{"formula": "strontium-substituted tetragonal ZrO2 (P42/nmc) with a cation doping level of 6.25%, a compensating vacancy concentration of 3.12% of O sites and sequential dopant filling of adjacent cation layers parallel to (010) of the ferroelectric phase", "case": "stress-free, Zr30Sr2O62 cell", "xc": "DFT-LDA", "remark": "the same calculation in r2SCAN+rVV10 missed its lab check", "energy difference from the polar Pca2_1 phase, E − E(Pca2_1) [meV per formula unit]": -38.0}
{"formula": "vacancy-compensated B-doped ZrO2 (monoclinic, P21/c) with 6.25% B on cation sites and 1.56% vacancies on O sites", "case": "stress-free, one quasi-random Zr30B2O63 cell", "xc": "GGA-PBEsol", "remark": "not checked against measurements", "energy difference from the polar Pca2_1 phase, E − E(Pca2_1) [meV per formula unit]": -62.6}
{"formula": "antipolar orthorhombic (Pbca) ZrO2 with La on 3.12% of the cation sites and Nb on 3.12% of the cation sites", "case": "stress-free, one quasi-random Zr30LaNbO64 cell", "xc": "DFT-LDA", "remark": "not checked against measurements", "energy difference from the polar Pca2_1 phase, E − E(Pca2_1) [meV per formula unit]": -14.2}
{"formula": "Hf0.5Zr0.5O2, tetragonal, S.G. P42/nmc, cation sites 3.12% La and 3.12% Ta", "case": "stress-free, one quasi-random Hf15Zr15LaTaO64 cell", "xc": "DFT-LDA", "remark": "the same calculation in r2SCAN+rVV10 missed its lab check", "energy difference from the polar Pca2_1 phase, E − E(Pca2_1) [meV per formula unit]": 33.8}
{"formula": "P21/c ZrO2 with 25% of the cations replaced by Sn", "case": "stress-free, one quasi-random Zr24Sn8O64 cell", "xc": "DFT-LDA", "remark": "not checked against measurements", "energy difference from the polar Pca2_1 phase, E − E(Pca2_1) [meV per formula unit]": -25.7}
{"formula": "antipolar orthorhombic (Pbca) Hf0.5Zr0.5O2 with Co on 6.25% of the cation sites and compensating vacancies on 3.12% of the O sites", "case": "stress-free, one quasi-random Hf15Zr15Co2O62 cell", "xc": "HSE06 on r²SCAN+rVV10 geometries", "remark": "not checked against measurements", "energy difference from the polar Pca2_1 phase, E − E(Pca2_1) [meV per formula unit]": -7.5}
{"formula": "antipolar orthorhombic (Pbca) HfO2 with Er on 12.5% of the cation sites and compensating vacancies on 3.12% of the O sites", "case": "stress-free, one quasi-random Hf28Er4O62 cell", "xc": "r²SCAN+rVV10", "remark": "not checked against measurements", "energy difference from the polar Pca2_1 phase, E − E(Pca2_1) [meV per formula unit]": -5.1}
{"formula": "Er-doped orthorhombic Pbcn HfO2 with 6.25% of cation sites doped and charge-compensating O vacancies on 1.56% of O sites", "case": "stress-free, one quasi-random Hf30Er2O63 cell", "xc": "GGA-PBEsol", "remark": "not checked against measurements", "energy difference from the polar Pca2_1 phase, E − E(Pca2_1) [meV per formula unit]": 86.5}
{"formula": "antipolar orthorhombic (Pbca) ZrO2 with La on 6.25% of the cation sites and compensating vacancies on 1.56% of the O sites, with the dopants filling adjacent cation planes in turn, normal to the polar phase's c axis", "case": "stress-free, Zr30La2O63 cell", "xc": "r²SCAN+rVV10", "remark": "not checked against measurements", "energy difference from the polar Pca2_1 phase, E − E(Pca2_1) [meV per formula unit]": -12.2}
{"formula": "t-Hf0.5Zr0.5O2:Sb (P42/nmc) with 12.5% Sb on the cation sublattice and 3.12% charge-compensating V_O on the O sublattice", "case": "stress-free, one quasi-random Hf14Zr14Sb4O62 cell", "xc": "GGA-PBEsol", "remark": "the same calculation in r2SCAN+rVV10 missed its lab check; the tetragonal cell is distorted, and is tetragonal only on average", "energy difference from the polar Pca2_1 phase, E − E(Pca2_1) [meV per formula unit]": -14.9}
{"formula": "antipolar orthorhombic (Pbca) ZrO2 with Ce on 12.5% of the cation sites, with the dopants filling adjacent cation planes in turn, normal to the polar phase's c axis", "case": "stress-free, Zr28Ce4O64 cell", "xc": "r²SCAN+rVV10", "remark": "not checked against measurements", "energy difference from the polar Pca2_1 phase, E − E(Pca2_1) [meV per formula unit]": -10.0}
{"formula": "antipolar Pbca-HfO2 with 18.8% of the host cations replaced by neodymium and 4.69% of the oxygen sites left vacant to compensate", "case": "stress-free, one quasi-random Hf26Nd6O61 cell", "xc": "HSE06 on r²SCAN+rVV10 geometries", "remark": "not checked against measurements; the polar phase is strongly distorted; the antipolar phase is strongly distorted", "energy difference from the polar Pca2_1 phase, E − E(Pca2_1) [meV per formula unit]": 2.1}